r2SCAN gives the hexagonal Mn$_3$Ge (0001) surface (space group #194) a work function φ of 4.20 eV.
r2SCAN predicts that the (10-16) surface of YHf3N4 (space group P63/mmc) has a work function φ of 3.13 eV.
r2SCAN predicts that the monoclinic LaAg$_3$Au (100) surface (space group #11) has a work function φ of 3.74 eV.
r2SCAN gives the orthorhombic Sr$_3$Pd$_4$Sb$_4$ (107) surface (space group #71) a work function φ of 3.85 eV.
r2SCAN gives the orthorhombic Ni$_8$ZnSi$_2$ (112) surface (space group #71) (nonmagnetic calculation) a work function φ of 4.80 eV.
r2SCAN predicts that the (10-10) surface of V6CN2 (space group P-31m) has a work function φ of 3.61 eV.
r2SCAN+rVV10 predicts that the hexagonal KPbP (10$\bar{1}$0) surface (space group #186) has a work function φ of 2.80 eV.
r2SCAN gives the (010) surface of Y2AgTe (space group Cmcm) a work function φ of 3.57 eV.
r2SCAN predicts that the (10-12) surface of UReB3 (space group P63/mmc) has a work function φ of 4.05 eV.
r2SCAN predicts that the monoclinic BiSc$_6$Se$_3$ (30$\bar{1}$) surface (space group #11) has a work function φ of 3.26 eV.
r2SCAN predicts that the Chevrel phase CdMo$_6$Se$_8$ (10$\bar{1}$1) surface has a work function φ of 5.11 eV.
r2SCAN gives the (11-22) surface of LuNi4B (space group P6/mmm) (no spin) a work function φ of 4.22 eV.